Calculated properties

| formula | space group | theory | remark | Γ-point TO mode frequency [cm^-1] | experimental value |
|---|---|---|---|---|---|
| chalcopyrite CuGaS2 | - | HSEsol | the highest polar mode's | 376 | - |
| tetragonal Na3PS4 | P-42_1c | HSE06+D3 | the highest polar mode's | 587 | - |
| rock salt NbC | Fm-3m | r²SCAN+D4 | - | 516 | zone-centre TO phonon = 17 THz (zone-centre optical mode, TO and LO not distinguished) |
| pyrope (Mg3Al2Si3O12) | - | B3LYP | the highest polar mode's | 962 | - |
| normal spinel MgAl2O4 | - | PBE | the highest polar mode's | 643 | - |
| ilmenite-type MnTiO3 | - | HSEsol | the highest polar mode's | 708 | - |
| orthorhombic K2SO4 | - | r²SCAN0 | the highest polar mode's | 1218 | - |
| α-Li2IrO3 | - | B3LYP | the highest polar mode's | 679 | - |
| InAs | - | PBEsol | - | 209 | zone-centre TO phonon = 218 cm⁻¹ (300 K, Raman) |
| YVO4 | I41/amd | r2SCAN | the highest polar mode's | 822 | - |
| wittichenite BiCu3S3 | - | r2SCAN | the highest polar mode's | 346 | - |
| Sc3CrO6 | R-3 | PBEsol | the highest polar mode's | 616 | - |
| 1T-PtS2 | - | r²SCAN0 | the highest polar mode's | 353 | - |
| LiH | Fm-3m | HSEsol | - | 628 | zone-centre TO phonon = 590 cm⁻¹ (NaCl type, infrared reflectivity oscillator fit) |
| rock salt MnO | Fm-3m | AM05 | the mean of the levels into which its lower symmetry splits it | 67.3 | zone-centre TO phonon = 268 cm⁻¹ (298 K, infrared absorption) |
| ilmenite NiTiO3 | R-3 | r2SCAN | the highest polar mode's | 676 | - |
| AlN | - | RPBE | the highest polar mode's | 636 | zone-centre TO phonon = 670.8 cm⁻¹ (wurtzite, E1, Raman spectroscopy) |
| rock salt SnTe | Fm-3m | AM05 | - | 21.5 | zone-centre TO phonon = 3.2 meV (rock salt, 4 K) |
| antimonselite (Sb2Se3) | - | revPBE+D3 | the highest polar mode's | 215 | - |
| rock-salt NaF | Fm-3m | optB86b-vdW | - | 248 | zone-centre TO phonon = 244 cm⁻¹ (cubic) |
| cubic ZrO2 | - | PBEsol | - | 245 | zone-centre TO phonon = 354 cm⁻¹ (fluorite) |
| 2H-SnS2 | P-3m1 | revPBE+D3 | the highest polar mode's | 336 | - |
| gurimite (Ba3V2O8) | - | PBE | the highest polar mode's | 841 | - |
| NdVO4 | I4_1/amd | revPBE+D3 | the highest polar mode's | 791 | - |